Calculations on the (001) surface plane of AgPd<sub>3</sub>Zn [C2/m] (14.1 Å thick) with PET-MAD-S 1.6 (machine-learned potential) yield a γ<sub>surf</sub> of 1.46 J m-2.
With HSE12s, we obtain for TaTiW [P3m1] a density of states within about 0.2 eV of the Fermi energy of 0.728 states/eV per atom and an average v<sub>F</sub> of 4.114 10⁵ m/s.
Calculations on the (001) surface plane of NaCl-type uranium monoantimonide (12.2 Å thick) with TM yield a density of states within about 0.2 eV of the Fermi energy of 1.672 states/eV per atom, a near-E<sub>F</sub> spin polarization of 72.64 % and a largest atomic spin magnetic moment of 2.498 μB.
With AM05, we obtain for the point defect Pb<sub>Al</sub> (site 6 of 6) in ordered AlP<sub>0.875</sub>As<sub>0.125</sub> [Amm2] (1 in every 16 substituted) (remark: doubtful: it includes the strain energy of another functional's geometry) an energy of substitution of 2.23 eV.
Calculations on ScIn3Al4N8 [P3m1] with MACE-MPA-0 (machine-learned potential) yield a bulk modulus of 152 GPa.
With rev-vdW-DF2, we obtain for the (110) surface of PdZn5 [Amm2] (5.8 Å film) (remark: doubtful: it includes the strain energy of another functional's geometry) a γ<sub>surf</sub> of 1.21 J m-2.
With DFT (PBEsol), we obtain for a thin (001)-oriented layer of BiNbZr<sub>3</sub> (film thickness ~11 Å, plane indexed on the ordered lattice, As replacing the outermost Bi atoms) a theoretical E<sub>g</sub> of 0.00 eV.
Calculations on Te2BiAsCl2 [Cm, no. 8] with rVV10 yield a volume per atom of 30.8 Å³ per atom.